- Fe3Au2 in P4/mmm: HSE06 volume per atom 15.1 Å3/atom
- Al2Ga3P4Sb in R3m, No. 160: r²SCAN calculated lowest direct bandgap 0.344 eV
- chlorogermane (GeH3Cl) in Cmc21, No. 36, at a pressure of 2 GPa: MS0 calculated VBM–CBM gap 5.33 eV
- AsO6SbU, nanosheet, biaxially strained in plane by +3%: r²SCAN strain energy 9.460 meV/atom, mean normal membrane stress (tension positive) 1.436 N/m
- calcium titanium tin oxide Ca2Ti2SnO8 in C2/m, No. 12, -1.5% [001] uniaxial strain: r2SCAN+D3(BJ)-ATM calculated VBM–CBM gap 3.48 eV
- C6H8O4 in P1, No. 1, at a pressure of 1 GPa: PBEsol+D3(BJ) hole effective mass (harmonic mean over directions) 4.149 m₀
- bismuth telluride (Bi2Te3) in P-3m1, No. 164, (0001) in-plane biaxial strain of +1%: HSE06+D3 CBM effective mass 0.13 m₀; vs measured: unstrained Bi2Te3 (tetradymite, R-3m): electron mass = 0.58 m_e (density-of-states)
- Cs2InBiI6 in Fm-3m: LC-ωPBE (remark: doubtful: the run may have ended in a false, metastable or unconverged electronic or spin state) calculated VBM–CBM gap 6.27 eV
- manganese silver indium telluride MnAgIn2Te4 in I-42m, No. 121, (001) in-plane biaxial strain of -3%: r²SCAN mean density of states in a window of roughly ±0.2 eV centred on EF 0.341 states/eV per atom, spin polarization P close to the Fermi level -74.66 %, largest on-site spin moment 4.084 Bohr magnetons
- EuFLiTe in P4/nmm, No. 129: HSE06 largest on-site spin moment 6.882 Bohr magnetons
- yttrium scandium oxide YScO4 in Cm, No. 8, ε_biax = +1% in the (001) plane, all other strains zero: DD-r2SCANH calculated lowest direct bandgap 6.268 eV
- BaCd2 intermetallic in P6/mmm, No. 191: PBEsol (remark: doubtful) mass density 6.530 g cm⁻³
- CGe2Si in R-3m, No. 166, at a pressure of 2 GPa: rSCAN calculated VBM–CBM gap 0.00 eV
- NaAlSiSe4 in I-4, on the lattice of NaAlSiS4: HSE06 calculated VBM–CBM gap 4.11 eV
- iron antimonate (FeSbO4) in I41/a, No. 88, at a pressure of 6 GPa: r2SCAN+rVV10 magnetic moment 0.83 μB per atom
- ordered GeS0.5Te1.5 in P-3m1, No. 164: SOGGA mean density of states in a window of roughly ±0.4 eV centred on EF 0.536 states/eV per atom
- Ge4TeF6 in R3: vdW-DF-C09 CBM effective mass 0.68 m₀
- BaNiO8Se2 in R-3, No. 148: PBEsol magnetic moment 0.17 μB per atom
- MnIr2In4 intermetallic in R-3m, No. 166: HSE12s (remark: not the ground state) magnetic moment 0.58 μB per atom
- TiFe4Al8 intermetallic in I4/mmm, No. 139, at a pressure of 5 GPa: MACE-MPA-0 (machine-learned potential) Hill shear modulus 91.78 GPa, E_VRH 229.5 GPa, single-crystal elastic constant C11 303.6 GPa, single-crystal elastic constant C12 46.04 GPa, single-crystal elastic constant C13 86.07 GPa, single-crystal elastic constant C33 343.2 GPa
- FeS6F2 in P-1, spins alternating (001) planes: r2SCAN+rVV10 magnetic moment 0.00 μB per atom
- ordered Ba0.25Ca0.75Se in Imma, No. 74: HSE06 volume per atom 29.1 Å3/atom
- C8H7BrO2 in P-1, No. 2, (001) in-plane biaxial strain of +2%: r2SCAN+D3(BJ) (remark: doubtful) hole effective mass (harmonic mean over directions) 3.901 m₀
- Al2As3In2P in Cmmm, No. 65, at a pressure of 2 GPa: LDA mean density of states in a window of roughly ±0.2 eV centred on EF 0.469 states/eV per atom
- CuAg7 in Fm-3m, +1% biaxial strain in the (100) plane: EAM (force field) volume per atom 16.7 Å3/atom
- Y4CNS2 in P2/m: HSE06 mean density of states in a window of roughly ±0.2 eV centred on EF 0.192 states/eV per atom
- NiIrSn8 intermetallic in C222, No. 21: PBEsol (remark: doubtful) mean density of states in a window of roughly ±0.2 eV centred on EF 0.366 states/eV per atom
- PuAl3 in Pm-3m, +3% biaxial strain in the (001) plane: PBEsol volume per atom 19.4 Å3/atom
- Fe3Co3Pt2 intermetallic in Fmmm, No. 69: r²SCAN (remark: doubtful: it relaxed to a cell whose proportions differ from the given one's by over 8%) volume per atom 12.7 Å3/atom
- MnSe4Si in C2/m, No. 12, (100) in-plane biaxial strain of -0.5%: HSE06 magnetic moment 0.50 μB per atom
- Ta8Sb in I4/mmm: r²SCAN calculated VBM–CBM gap 0.00 eV
- ordered PbS0.2Se0.8 in Immm, No. 71: PBEsol (remark: doubtful) CBM effective mass 0.12 m₀